First-principles data

We ran r²SCAN on La₄Pb₃ (#220) and found that its solar absorptance of an opaque sample is 52 %, its VLT (10 nm film) is 29 % and its mean imaginary dielectric constant ε₂ due to interband transitions at wavelengths of 800 to 2500 nm is 26.